Calculated properties

Calculations on hexagonal NaIF₂ (space group P6₃/mmc, #194) with LDA yield a calculated band gap of 0.00 eV. With GGA-PBEsol, we obtain for Co3PdMn4 (space group Im-3m) (on the lattice of Co3NiMn4) a calculated band gap of 0.00 eV. With LDA, we obtain for ZnCuSb2 (space group Amm2) a calculated band gap of 0.00 eV. With PBE0, we obtain for tetragonal ordered BaSe₀.₇₅Te₀.₂₅ (space group I4/mmm, #139) (+1% uniaxial strain along [110], other dimensions held) a calculated band gap of 3.32 eV. Calculations on post-aragonite strontium carbonate with r²SCAN yield a calculated band gap of 5.24 eV. Calculations on tetragonal Al₂BP₃ (space group I4̄m2, #119) (+4.5% shear strain between [001] and [110]) with GLLB-SC yield a calculated band gap of 1.59 eV. Calculations on tetragonal TiNi₅Al₄ (space group P4/mmm, #123) (on the lattice of ScNi5Al4) with LDA yield a calculated band gap of 0.00 eV. With r²SCAN, we obtain for rhombohedral Cd₂HfSnO₆ (space group R3, #146) a calculated band gap of 2.60 eV. With DD-r2SCANH, we obtain for rhombohedral NaGeCl₃ (space group R3c, #161) (+0.75% biaxial strain in the (0001) plane) a calculated band gap of 6.52 eV. With r²SCAN, we obtain for monoclinic NaLiAu₂Pb₂Te₄ (space group P2, #3) a calculated band gap of 1.04 eV. With LDA, we obtain for MgCd2HgTe4 (space group P-42m) a calculated band gap of 0.62 eV. With r²SCAN, we obtain for monoclinic AlIn₃AsSb₃ (space group Cm, #8) a calculated band gap of 0.42 eV.